Calculated properties

r2SCAN+rVV10 gives hexagonal ruthenium(0001) grown on orthorhombic distrontium silicide (010) (remark: this method failed a lab check: work of separation) a W_sep of 2.61 J m-2.
r2SCAN+rVV10 gives cubic vanadium nitride (100) grown on hexagonal zirconium(10-11), lattice match 2 a W_sep of 3.50 J m-2, a minimum interfacial distance of 2.12 angstrom and a CPD of -0.159 eV.
r2SCAN+rVV10 gives Pm-3n Nb3Au(111) on Fm-3m Ag(111) a W_sep of 2.76 J m-2, a minimum interfacial distance of 2.78 angstrom and a CPD of -0.552 eV.
r2SCAN+rVV10 gives P63mc ZnS(0001)A on P41212 TeO2(110) a W_sep of 0.953 J m-2, a minimum interfacial distance of 1.89 angstrom and an interface dipole potential step ΔV of -0.0346 eV.
r2SCAN+rVV10 gives P4/nmm ZrSiSe(001) on Ama2 Sr2GeSe4(010), fit 2 (remark: this method failed a lab check: work of separation) a W_sep of 0.317 J m-2.
r2SCAN+rVV10 predicts that rhombohedral Sb2Te2Se(0001) grown on rhombohedral bismuth selenide (0001) has a W_sep of 0.317 J m-2, a minimum interfacial distance of 3.77 angstrom and an interface dipole potential step ΔV of -0.217 eV.
r2SCAN+rVV10 predicts that face-centered cubic palladium(100) grown on cubic lutetium monosulfide (100) has a W_sep of 3.77 J m-2, a minimum interfacial distance of 2.80 angstrom and a CPD of 2.88 eV.
r2SCAN+rVV10 predicts that Fdd2 Sr3As4(110) on Fm-3m NaBr(100) has a W_sep of 0.395 J m-2, a minimum interfacial distance of 2.80 angstrom and an interface dipole potential step ΔV of 0.763 eV.